r2SCAN gives Pb6S17Sb6 (P2_12_12) an electron density of states mass of 0.52 m_e, an effective density of conduction states at 300 K of 9.3e+18 per cm³, a distance to the next conduction band of 0.00 eV, a hole mass of 5.1 m_e, a hole density of states mass of 4.2 m_e and an effective density of valence states at 300 K of 2.1e+20 per cm³.
r²SCAN+U+rVV10 predicts that CeCl6Co (P-1) has an electron density of states mass of 34 m_e, an effective density of conduction states at 300 K of 5e+21 per cm³, a distance to the next conduction band of its spin of 0.05 eV, a hole mass of 4.3 m_e, a hole mass within layers of 3.5 m_e and a hole density of states mass of 8.7 m_e.
r2SCAN gives Na3As-type Li3P an electron density of states mass of 0.51 m_e, an effective density of conduction states at 300 K of 9e+18 per cm³, a distance to the next conduction band of 4.28 eV, a hole mass of 1.1 m_e, a hole density of states mass of 2.0 m_e and an effective density of valence states at 300 K of 7.1e+19 per cm³.
r²SCAN+rVV10 predicts that C17H18O (P-1) has an electron density of states mass of 7.2 m_e, an effective density of conduction states at 300 K of 4.9e+20 per cm³, a distance to the next conduction band of 0.00 eV, a hole mass of 14 m_e, a hole density of states mass of 7.6 m_e and an effective density of valence states at 300 K of 5.3e+20 per cm³.
r²SCAN+rVV10 predicts that C12H10Br2CdN4S4 (P2_12_12) has an electron density of states mass of 3.4 m_e, an effective density of conduction states at 300 K of 1.6e+20 per cm³, a distance to the next conduction band of 0.00 eV, a hole mass of 5.4 m_e, a hole density of states mass of 7.8 m_e and an effective density of valence states at 300 K of 5.5e+20 per cm³.
r²SCAN+rVV10 gives InPS4 (P-1) an electron density of states mass of 3.0 m_e, an effective density of conduction states at 300 K of 1.3e+20 per cm³, a distance to the next conduction band of 0.20 eV, a hole mass of 2.0 m_e, a hole density of states mass of 3.2 m_e and an effective density of valence states at 300 K of 1.5e+20 per cm³.
r²SCAN+U predicts that Ag2CrF8Tl (P2/m) has an electron density of states mass of 0.74 m_e, an effective density of conduction states at 300 K of 1.6e+19 per cm³, a distance to the next conduction band of its spin of 1.09 eV, a hole mass of 10 m_e, a hole density of states mass of 14 m_e and an effective density of valence states at 300 K of 1.3e+21 per cm³.
r²SCAN+U predicts that B2GeMnO6 (R-3) has an electron density of states mass of 0.90 m_e, an effective density of conduction states at 300 K of 2.1e+19 per cm³, a distance to the next conduction band of its spin of 0.86 eV, a hole mass of 6.7 m_e, a hole density of states mass of 10 m_e and an effective density of valence states at 300 K of 8.5e+20 per cm³.
r2SCAN gives CeO6PdRa2 (Fm-3m) an electron density of states mass of 19 m_e, an effective density of conduction states at 300 K of 2.2e+21 per cm³, a distance to the next conduction band of 0.00 eV, a hole mass of 3.7 m_e, a hole density of states mass of 12 m_e and an effective density of valence states at 300 K of 1e+21 per cm³.
r²SCAN+rVV10 predicts that Ga2Po5 (I4/m) has an electron density of states mass of 0.38 m_e, an effective density of conduction states at 300 K of 6e+18 per cm³, a distance to the next conduction band of 0.84 eV, a hole mass of 0.34 m_e, a hole density of states mass of 3.5 m_e and an effective density of valence states at 300 K of 1.6e+20 per cm³.
r²SCAN+U predicts that ScZrV2O6 (P1) has an electron density of states mass of 29 m_e, an effective density of conduction states at 300 K of 3.9e+21 per cm³, a distance to the next conduction band of its spin of 0.88 eV, a hole mass of 10 m_e, a hole density of states mass of 9.8 m_e and an effective density of valence states at 300 K of 7.7e+20 per cm³.
r²SCAN+rVV10 gives C14H20CoN8O8 (P-1) an electron density of states mass of 12 m_e, an effective density of conduction states at 300 K of 1.1e+21 per cm³, a distance to the next conduction band of its spin of 0.09 eV, a distance to the conduction bottom of the other spin of 0.01 eV, a hole density of states mass of 15 m_e and an effective density of valence states at 300 K of 1.5e+21 per cm³.
r²SCAN+U+rVV10 gives Cl7Fr3Mn2 (I4/mmm) an electron density of states mass of 0.43 m_e, an effective density of conduction states at 300 K of 7e+18 per cm³, a distance to the next conduction band of its spin of 0.10 eV, a hole mass of 6.9 m_e, a hole density of states mass of 9.0 m_e and an effective density of valence states at 300 K of 6.8e+20 per cm³.
r²SCAN+U predicts that KNiAsO4 (R-3) has an electron density of states mass of 0.46 m_e, an effective density of conduction states at 300 K of 7.9e+18 per cm³, a distance to the next conduction band of its spin of 0.50 eV, a hole mass of 12 m_e, a hole density of states mass of 12 m_e and an effective density of valence states at 300 K of 1.1e+21 per cm³.
r²SCAN+rVV10 gives CrSe2 (P6_3/mmc) an electron density of states mass of 4.4 m_e, an effective density of conduction states at 300 K of 2.3e+20 per cm³, a distance to the next conduction band of its spin of 0.00 eV, a hole mass of 1.1 m_e, a hole density of states mass of 2.9 m_e and an effective density of valence states at 300 K of 1.3e+20 per cm³.
r2SCAN gives Ho3NdS6 (P2_1/m) an electron density of states mass of 0.82 m_e, an effective density of conduction states at 300 K of 1.9e+19 per cm³, a distance to the next conduction band of 0.61 eV, a hole mass of 0.74 m_e, a hole density of states mass of 0.99 m_e and an effective density of valence states at 300 K of 2.5e+19 per cm³.